Calculations on Br₂HMn₂O₂ (Pm) with r2SCAN+rVV10 yield a maximum local magnetic moment of 3.96 μ_B, a saturation magnetisation μ_0M_s of 0.00 T and an energy change from FM to the most stable non-FM ordering of -34 meV per magnetic atom.
With r2SCAN+rVV10, we obtain for AgZnF4 (P21/c) a maximum local magnetic moment of 0.52 μ_B, a saturation magnetisation μ_0M_s of 0.00 T and an energy change from FM to the most stable non-FM ordering of -26 meV per magnetic atom.
With r²SCAN, we obtain for MnPd2Zn (P4/mmm) a maximum local magnetic moment of 4.12 μ_B, a saturation magnetisation μ_0M_s of 0.00 T, a magnitude of the spin polarisation P at the Fermi energy of 0.0 % and an energy change from FM to the most stable non-FM ordering of -180 meV per magnetic atom.
With r²SCAN, we obtain for CsNb₃S₆ (P6₃/mcm) a maximum local magnetic moment of 0.13 μ_B, a saturation magnetisation μ_0M_s of 0.03 T and a magnitude of the spin polarisation P at the Fermi energy of 32 %.